Computed values

We ran DFT (PBEsol) on beta-tungsten trioxide (Pbcn, #60) (-3% biaxial strain in the (001) plane) (remark: doubtful) and found that its hole effective mass (harmonic mean over directions) is 1.988 mₑ.
When orthorhombic vanadium tantalum niobium oxide V$_2$TaNbO$_8$ (Cmm2, #35) (spins ferromagnetic) is calculated with r2SCAN meta-GGA, the magnetization M is 0.33 μB per atom.
When tetragonal GaBa$_2$O$_3$Br (P4/nmm, #129) (at 9 GPa) is calculated with r2SCAN meta-GGA, the V/N is 16.8 A^3/atom.
When AuCd2InSe4 (I-42m) is calculated with AM05, the V/N is 28.1 A^3/atom.
When PdF2-type NiF2 (Pa-3) (spins parallel) is calculated with OFR2, the maximum atom-resolved spin moment is 1.725 μB. In experiments on NiF2 (tetragonal, P42/mnm), the ordered moment is 2 μB (for Ni, 23 K).
We ran HSE06 hybrid DFT on cubic silver chromium manganese selenide AgCr$_4$MnSe$_8$ (F-43m, #216) and found that its magnetization M is 1.14 μB per atom.
When orthorhombic intermetallic IrCu$_2$Al$_4$ (Cmmm, #65) (at 3 GPa) is calculated with PET-OMAD-S (machine-learned potential), the V/N is 14.0 A^3/atom.
We ran HSE06 hybrid DFT on ZnSb2O6 (C2/m) (at 15 GPa) and found that its electron band mass is 0.28 mₑ.
We ran DFT-LDA on monoclinic intermetallic Rh$_5$Co (P2/m, #10) (spins parallel) (remark: doubtful) and found that its V/N is 12.8 A^3/atom.
When delta-tungsten mononitride (+6.75% shear strain between [0001] and [1-100]) is calculated with HSE06 hybrid DFT, the calculated bandgap energy is 0.00 eV.
We ran mBJ on trigonal CrRbTe$_2$O$_8$ (P-3, #147) and found that its maximum atom-resolved spin moment is 2.733 μB.
We ran PBEsol+DMFT on hexagonal intermetallic Ta$_4$Ru$_3$ (P6/mmm, #191) and found that its largest long-lived d-shell local moment in the paramagnetic state is 0.204 μB, its largest equal-time local magnetic moment of any d shell is 1.558 μB and its QP mass enhancement is 1.139.